r²SCAN with semicore states run on InGaZnO₄ (amorphous, low density, 5.24 g/cm³), Ga atom (bonded to 4 O at 1.84 to 1.89 Å), quenched sample no. 1, free of defects (remark: such values missed their lab check; a learned potential made the glass) finished: ⁷¹Ga quadrupolar coupling constant C_Q = 13.4 MHz
r2SCAN run on In-Ga-Zn oxide (amorphous, 2:3:1 metal atomic ratio), Ga atom (bonded to 4 O; 3.88 Å from the defect) at an O vacancy (charge 0; the missing O was bonded to 2 In and 1 Ga; nearest metals In at 2.2 Å, In at 2.3 Å, Ga at 2.9 Å, In at 3.0 Å and Zn at 3.4 Å) (remark: such values missed their lab check; a learned potential made the glass; it may ionize in a larger cell) finished: ⁷¹Ga quadrupolar coupling constant C_Q = -7.4 MHz, η (EFG) = 0.89
HSE06 on r²SCAN geometries run on In-Ga-Zn oxide (amorphous, 4:1:1 metal atomic ratio), Ga atom (bonded to 5 O at 1.93 to 2.00 Å), quenched sample no. 1, free of defects (remark: such values missed their lab check; a learned potential made the glass) finished: ⁷¹Ga quadrupolar coupling constant C_Q = 27.0 MHz
HSE06 on r²SCAN geometries run on amorphous In-Ga oxide (In:Ga = 1:1), Ga atom (bonded to 4 O; to 5 O without the defect; 3.94 Å from the defect) at an O vacancy (charge +2; the missing O was bonded to 4 In; nearest metals In at 2.1 Å, In at 2.2 Å, In at 2.5 Å, In at 2.7 Å and Ga at 3.7 Å) (remark: such values missed their lab check; a learned potential made the glass) finished: ⁷¹Ga quadrupolar coupling constant C_Q = -20.8 MHz
r2SCAN run on amorphous InGaO_x (In/Ga = 1/5), Ga atom (bonded to 4 O; 3.97 Å from the defect) at an O vacancy (charge +2; the missing O was bonded to 1 In and 2 Ga; nearest metals Ga at 2.0 Å, In at 2.4 Å, Ga at 2.5 Å, Ga at 3.4 Å and Ga at 3.7 Å) (remark: such values missed their lab check; a learned potential made the glass; the structure isn't a minimum in HSE06; includes a lasting rearrangement of the glass) finished: ⁷¹Ga quadrupolar coupling constant C_Q = 13.2 MHz, η (EFG) = 0.42
r2SCAN run on amorphous In-Ga-Zn oxide (In:Ga:Zn = 3:1:2), Ga atom (bonded to 4 O at 1.84 to 1.87 Å), defect-free, quenched sample 6 (remark: such values missed their lab check; a learned potential made the glass) finished: ⁷¹Ga quadrupolar coupling constant C_Q = 8.6 MHz, η (EFG) = 0.85
HSE06 on r²SCAN geometries run on amorphous GaZnO_x (Ga/Zn = 1/2), Ga atom (bonded to 4 O; 2.95 Å from the defect) at an O vacancy (charge 0; the missing O was bonded to 4 Zn; nearest metals Zn at 1.5 Å, Zn at 1.5 Å, Zn at 1.8 Å, Ga at 2.9 Å and Zn at 3.0 Å) (remark: such values missed their lab check; a learned potential made the glass) finished: ⁷¹Ga quadrupolar coupling constant C_Q = -11.2 MHz
LAK on r²SCAN geometries run on amorphous Ga2O3, Ga atom (bonded to 4 O; 3.94 Å from the defect) at an O vacancy holding one H (charge +1; as H on metal; the missing O was bonded to 3 Ga; nearest metals Ga at 1.8 Å, Ga at 2.0 Å, Ga at 2.9 Å, Ga at 3.0 Å and Ga at 3.4 Å) (remark: such values missed their lab check; a learned potential made the glass) finished: ⁷¹Ga quadrupolar coupling constant C_Q = 24.7 MHz